We ran rev-vdW-DF2 on Ru(CO)4* → Ru(CO)3* + CO* on Ru(0001) precovered with 7.9 O atoms/nm² (surface cell area 1.02 nm²) (remark: this method puts whole depositions too far uphill) and found that its energy of reaction with all species adsorbed separately is -0.07 eV.
We ran LAK on r²SCAN geometries on an In atom (bonded to 6 O; 2.87 Å from the defect) at interstitial H (charge +1; as a hydroxyl; nearest metals In at 2.6 Å, Ga at 2.6 Å, In at 2.6 Å, Ga at 2.6 Å and In at 2.9 Å) in amorphous phase of In-Ga-Zn-O with 2:1:1 cation stoichiometry (remark: such values missed their lab check, which had only other elements; a learned potential made the glass; includes a lasting rearrangement of the glass) and found that its QCC C_Q for In-115 is -154 MHz.
When one impact of a neutral 35 eV Ar atom on rearranged form of amorphous SiO2 with F (incident along the normal, on a line that passes 0.56 Å from F 1.4 Å below the top and 0.92 Å from Si 2.3 Å below the top, slab at 0 K, at the moment of the greatest force on the projectile) is calculated with HSE06 on r²SCAN geometries (remark: not checked against measurements; one trajectory, not a mean; a learned potential made the glass), the system potential energy measured from that of the unperturbed target and the free projectile is 11.59 eV.
When orthorhombic LaPd (Cmcm, #63) (r2SCAN cell and atomic positions, with b > c > a) is calculated with r²SCAN with spin–orbit coupling + Boltzmann transport with a constant mean free path (remark: the same calculation in r2SCAN missed its lab check), the Hall carrier concentration n_H at 295 K (from the magnitude of the mean R_H) is 8.82 ×10²² cm⁻³ and the carrier Hall mobility normalised to a mean free path of 1 nm at 295 K is 0.572 cm2/V·s.